{"compound": "RuMn3Ca4Si4", "space_group": "P-4m2", "method": "DFT (r2SCAN)", "states at the Fermi level per eV per atom of its element (Ca 3d)": 0.21, "states at the Fermi level per eV per atom of its element (Mn 3d)": 0.22, "states at the Fermi level per eV per atom of its element (Ru 4d)": 0.62, "states at the Fermi level per eV per atom of its element (Si 3p)": 0.17}
{"compound": "IrCr4V5", "space_group": "P4/mmm", "method": "DFT (r2SCAN)", "elastic constant (C11) [GPa]": 306, "elastic constant (C12) [GPa]": 70.7, "elastic constant (C13) [GPa]": 71.7, "elastic constant (C33) [GPa]": 310, "elastic constant (C44) [GPa]": 53.1, "elastic constant (C66) [GPa]": 64.6}
{"compound": "PdAu2O4", "space_group": "P4/ncc", "method": "DFT (r2SCAN)", "elastic constant (C11) [GPa]": 205, "elastic constant (C12) [GPa]": 158, "elastic constant (C13) [GPa]": 111, "elastic constant (C33) [GPa]": 259, "elastic constant (C44) [GPa]": 37.8, "elastic constant (C66) [GPa]": 62.3}
{"compound": "Ca5Hg3", "space_group": "I4/mcm", "method": "DFT (r2SCAN)", "unscreened plasma energy of free electrons [eV]": 2.98, "least unscreened plasma energy over polarisations [eV]": 2.79, "lowest plasmon [eV]": 3.93, "width of clear window above plasmon [eV]": 0.00, "plasmonic quality −ε1/ε2 at 633 nm": 1.1, "sunlight absorbed by an opaque piece [%]": 27}
{"compound": "Ti4CaN6", "space_group": "Cmcm", "method": "DFT (r2SCAN)", "gap slope with pressure [meV/GPa]": -12.1, "calculated gap slope with log volume [eV]": 2.56, "calculated least direct gap slope with log volume [eV]": 0.51, "hydrostatic bulk modulus [GPa]": 211}
{"compound": "In2Pd2TiHfLi2", "space_group": "P-4m2", "method": "DFT (r2SCAN)", "mean Bader basin volume (Li) [Å³]": 3.3, "mean Bader basin volume (Hf) [Å³]": 16.3, "mean Bader basin volume (Ti) [Å³]": 12.8, "mean Bader basin volume (Pd) [Å³]": 25.0, "mean Bader basin volume (In) [Å³]": 22.9}
{"compound": "In7AuLa2", "space_group": "P4mm", "method": "DFT (r2SCAN)", "electrons per atom (filled shells, La 5d)": 2.0, "band centre from the Fermi level (filled shells, La 5d) [eV]": -2.26, "electrons per atom (filled shells, La 4f)": 0.2, "band centre from the Fermi level (filled shells, La 4f) [eV]": -1.24, "electrons per atom (filled shells, Au 5d)": 9.5, "band centre from the Fermi level (filled shells, Au 5d) [eV]": -5.33}
{"compound": "Pt2ZnAl2", "space_group": "P-3m1", "method": "DFT (r2SCAN)", "width of hyperbolic range [eV]": 0.00, "mean interband ε2 from 800 to 2500 nm": 15}
{"compound": "Ga7Rh12Ca5", "space_group": "R-3m", "method": "DFT (r2SCAN)", "mean Bader charge (Ca) [e]": 1.39, "mean Bader charge (Rh) [e]": -0.79, "mean Bader charge (Ga) [e]": 0.35}
{"compound": "CaBPO5", "space_group": "P3121", "method": "DFT (r2SCAN)", "bulk over shear modulus": 1.79, "longitudinal sound speed [km/s]": 7.69, "transverse sound speed [km/s]": 4.35, "mean sound speed [km/s]": 4.84, "Debye temperature [K]": 655, "minimum lattice thermal conductivity [W/(m K)]": 1.9}
{"compound": "VH2P3O10", "space_group": "P21/c", "method": "r²SCAN+U", "elastic constant (C44) [GPa]": 26.2, "elastic constant (C55) [GPa]": 20.4, "elastic constant (C66) [GPa]": 34.0, "elastic constant (C15) [GPa]": -10.5, "elastic constant (C25) [GPa]": 1.7, "elastic constant (C35) [GPa]": -12.8}
{"compound": "CsPrHgSe3", "space_group": "Cmcm", "method": "r²SCAN+rVV10", "hole mass (along a) [m_e]": 0.36, "hole mass (along c) [m_e]": 1.8, "hole mass (along b) [m_e]": 2.5}